Simulation summary

Mo2NiAl5 in P4/mmm / BLYP / N(E) within ~0.4 eV of EF 0.662 states/eV per atom
orthorhombic TaMoCo4Pt2 in Amm2, no. 38, neutral tantalum on the platinum site (TaPt) (site 1 of 2), 32 atoms per supercell / DFT-PBEsol / N(E) within ~0.4 eV of EF 0.878 states/eV per atom / spin polarization near the Fermi level -0.73 % / cell spin magnetic moment 1.639 Bohr magnetons / maximum atom-resolved spin moment 0.526 Bohr magnetons
rhombohedral Nb5C4N in R-3m, no. 166, selenium at the nitrogen position (SeN), 1/4 substitution / DFT-r2SCAN / N(E) within ~0.4 eV of EF 0.357 states/eV per atom
tetragonal cobalt distannide in I4/mcm, no. 140 / DFT-HSE06 / N(E) within ~0.4 eV of EF 0.319 states/eV per atom
tetragonal Mo6CoPt in P4/mmm, no. 123, neutral molybdenum on the cobalt site (MoCo), 32 atoms per supercell / DFT-r2SCAN / N(E) within ~0.4 eV of EF 0.874 states/eV per atom / spin polarization near the Fermi level -9.45 % / cell spin magnetic moment 4.162 Bohr magnetons / maximum atom-resolved spin moment 1.433 Bohr magnetons
tetragonal In3SbSe2 in I4/mmm, no. 139 / r2SCAN+SOC (remark: doubtful) / N(E) within ~0.4 eV of EF 0.274 states/eV per atom
TaSn2PtSe8 in P3m1, Ga substituting for Sn (site 2 of 2), 25% Ga / HSE12s / N(E) within ~0.4 eV of EF 0.272 states/eV per atom
tetragonal AuCu2SiS4 in I-42m, no. 121 / DFT-PBEsol (remark: doubtful: the average over energy may be far from the value at the Fermi level itself, and can even change the other way) / N(E) within ~0.4 eV of EF 0.485 states/eV per atom
hexagonal Ni6AuIn4Bi in P-6m2, no. 187 / DFT-PBEsol / N(E) within ~0.4 eV of EF 0.561 states/eV per atom
tetragonal La2Ag3InAl4 in P-4m2, no. 115 / OFR2 / N(E) within ~0.4 eV of EF 0.461 states/eV per atom
orthorhombic TaIrSi in Pnma, no. 62, aluminum at the silicon position (AlSi), 1/8 substitution / HISS / N(E) within ~0.4 eV of EF 0.216 states/eV per atom
trigonal TiSnPt2Se8 in P3m1, no. 156, aluminum at the tin position (AlSn), 1/4 substitution / GFN1-xTB (tight binding) / N(E) within ~0.4 eV of EF 0.775 states/eV per atom
hexagonal BaAlGe in P63/mmc, no. 194, neutral germanium on the aluminum site (GeAl), 48 atoms per supercell / HSE03 / N(E) within ~0.4 eV of EF 0.415 states/eV per atom
monoclinic Pt6NbAl8 in Cm, no. 8, dopant pair: middle / BEEF-vdW / N(E) within ~0.4 eV of EF 0.325 states/eV per atom
tetragonal Hf3Zr3TiN7 in I4mm, no. 107, carbon at the nitrogen position (CN) (site 5 of 7), with 14.3% carbon / DFT-HSE06 / N(E) within ~0.4 eV of EF 0.274 states/eV per atom
cubic TiCo in Pm-3m, no. 221, aluminum at the cobalt position (AlCo), 1/16 substitution / DFT-r2SCAN / N(E) within ~0.4 eV of EF 0.664 states/eV per atom / spin polarization near the Fermi level 60.88 % / cell spin magnetic moment 13.82 Bohr magnetons / maximum atom-resolved spin moment 1.342 Bohr magnetons
rhombohedral Ti8C4N3O in R-3m, no. 166, chlorine at the carbon position (ClC) (site 1 of 2), 1/8 substitution / DFT (LDA) / N(E) within ~0.4 eV of EF 0.374 states/eV per atom
monoclinic Sn8Ge4Pb3Si in Pm, no. 6 / DFT-PBEsol / N(E) within ~0.4 eV of EF 0.160 states/eV per atom / energy of mixing ΔE_mix (reference states: Sn2GeSi and Sn2GePb, both in space group R-3m) 3.427 meV/atom
monoclinic Zr5C4N in C2/m, no. 12, neutral zirconium vacancy (VZr) (site 1 of 3), 30 atoms per supercell / DFT-PBEsol (remark: doubtful: it relaxed to a cell whose proportions differ from the given one's by over 8%) / N(E) within ~0.4 eV of EF 0.352 states/eV per atom
monoclinic La2PdGe2 in C2/m, no. 12, neutral interstitial hydrogen (H_i), 30 atoms per supercell / EV93 / N(E) within ~0.4 eV of EF 0.564 states/eV per atom
orthorhombic titanium sesquioxide in Immm, no. 71, phosphorus at the oxygen position (PO) (site 1 of 2), 1/27 substitution / DFT-PBEsol / N(E) within ~0.4 eV of EF 0.477 states/eV per atom
orthorhombic Au2Ag in Fddd, no. 70 / r2SCAN+rVV10 / N(E) within ~0.4 eV of EF 0.283 states/eV per atom
tetragonal CaTa2Ru3 in P4/mmm, no. 123 / DFT-r2SCAN / N(E) within ~0.4 eV of EF 0.496 states/eV per atom / GH 84.26 GPa / aggregate Young's modulus Y (VRH) 212.4 GPa / c11 329.6 GPa / c12 92.56 GPa / c13 75.31 GPa
D019 MoCo3 in P63/mmc, Na substituting for Co, 1 in 18 / DFT-PBEsol / N(E) within ~0.4 eV of EF 0.937 states/eV per atom / spin polarization near the Fermi level -2.13 % / cell spin magnetic moment 3.069 Bohr magnetons / maximum atom-resolved spin moment 0.373 Bohr magnetons